Calculated properties

At the r2SCAN level, the (001) surface plane of monoclinic Mg3Ta4O12F2 (P21/c, monoclinic) shows an ionization potential (IP) of 5.8 eV.
At the r²SCAN+rVV10 level, the (0001) surface plane of trigonal mercury aluminum selenide HgAl2Se2 (P-3m1, trigonal) shows an ionization potential (IP) of 5.7 eV.
According to r2SCAN, the (001) surface plane of calcium ferrite-type NaScTiO4 has an ionization potential (IP) of 6.3 eV.
According to r²SCAN+rVV10, the (100) surface plane of orthorhombic lanthanum tin sulfide La2SnS5 (Pbam, orthorhombic) has an ionization potential (IP) of 5.9 eV.
According to r2SCAN, the (0001) surface of Ca10(AsO4)6(O2) (P-3) has an ionization potential (IP) of 5.0 eV.
According to r2SCAN, the (100) surface of MgHfAs2 (I41/amd) has an ionization potential (IP) of 4.7 eV.
According to r2SCAN, the (110) surface of zinc-blende BP (F-43m) has an ionization potential (IP) of 5.7 eV.
According to r2SCAN, the (010) surface plane of monoclinic ScBO3 (C2/c, monoclinic) has an ionization potential (IP) of 7.0 eV.
At the r2SCAN level, the (110) surface plane of orthorhombic copper beryllium aluminum sulfide CuBe2AlS4 (Pmn21, orthorhombic) shows an ionization potential (IP) of 5.8 eV.
At the r2SCAN level, the (1-10) surface plane of triclinic Bi3AsO6 (P-1, triclinic) shows an ionization potential (IP) of 5.4 eV.
According to r2SCAN, the (100) surface of Cu2SiSe3 (Imm2) has an ionization potential (IP) of 5.2 eV.
According to r2SCAN, the (100) surface of Na2Ba4Ca3MgB6N12 (C2/m) has an ionization potential (IP) of 3.1 eV.
According to r2SCAN, the (0001) surface plane of rhombohedral MgThGe3O9 (R-3, rhombohedral) has an ionization potential (IP) of 5.9 eV.
According to r2SCAN, the (001) surface plane of monoclinic sodium zirconium nitride Na2Zr7N10 (C2/m, monoclinic) has an ionization potential (IP) of 4.3 eV.
At the r2SCAN level, the (0001) surface of Na8HfO6 (R-3) shows an ionization potential (IP) of 2.6 eV.
At the r2SCAN level, the (001) surface plane of tetragonal strontium platinum oxide Sr2PtO4 (I41/acd, tetragonal) shows an ionization potential (IP) of 2.8 eV.
At the r²SCAN+rVV10 level, the (110) surface plane of orthorhombic cesium platinum telluride Cs2PtTe2 (Immm, orthorhombic) shows an ionization potential (IP) of 3.0 eV.
According to r²SCAN+rVV10, the (110) surface plane of orthorhombic lithium silver arsenide Li2AgAs (Cmcm, orthorhombic) has an ionization potential (IP) of 3.7 eV.
According to r2SCAN, the (001) surface of Y4O3N2 (Cmcm) has an ionization potential (IP) of 4.5 eV.
At the r2SCAN level, the (01-12) surface plane of rhombohedral HfV(PO4)3 (R-3, rhombohedral) shows an ionization potential (IP) of 8.6 eV.
At the r2SCAN level, the (110) surface of MgGeAs2 (I-42d) shows an ionization potential (IP) of 5.4 eV.
At the r2SCAN level, the (102) surface plane of orthorhombic strontium magnesium oxide SrMgO2 (Pnma, orthorhombic) shows an ionization potential (IP) of 3.6 eV.
At the r2SCAN level, the (100) surface plane of hermannroseite (CaCu(PO4)(OH)) shows an ionization potential (IP) of 6.0 eV.
According to r²SCAN+rVV10, the (110) surface plane of tetragonal rubidium indium telluride RbInTe2 (I4/mcm, tetragonal) has an ionization potential (IP) of 3.4 eV.